[PET-OMat-S (machine-learned potential)] SnSi4C3Ge2 [P3m1, No. 156], C-site P (P_C) (next to 1 Si), 1-in-9 replacement: substitutional energy = 0.40 eV
[hybrid DFT (HSE06)] Sc3Te4 [Cmmm, No. 65], Sc-site vanadium (site 1 of 2), 1-in-12 replacement: substitutional energy = 1.11 eV
[DFT (r2SCAN)] AuPd3YB [P6/mmm, No. 191], Y-site Lu (Lu_Y) (18-fold site), 1-in-6 replacement: substitutional energy = 0.18 eV
[TM] NbSc2Si2 [P4/mbm, No. 127], Sc-site Hf (Hf_Sc), 1-in-12 replacement (remark: doubtful: it includes the strain energy of another functional's geometry): substitutional energy = -0.46 eV
[DFT (r2SCAN)] Al5Ni2Zr [I4/mmm, No. 139], Zr-site Hf (Hf_Zr), 1-in-5 replacement: substitutional energy = 0.37 eV
[r²SCAN+SOC] In5GaP4Sb2 [Cm], Pb substituting for In (site 2 of 5), 1 in 15: substitutional energy = 1.53 eV
[DFT (r2SCAN)] MoN [P31c, No. 159], Mo-site Pt (Pt_Mo) (site 1 of 2), 1-in-24 replacement (remark: doubtful: a reported test of magnetic order or of stability may not show what is said of it): substitutional energy = 4.11 eV
[WC] AlB2 [P6/mmm, No. 191], Al-site Zn (Zn_Al), 1-in-8 replacement (remark: doubtful: it includes the strain energy of another functional's geometry): substitutional energy = 0.83 eV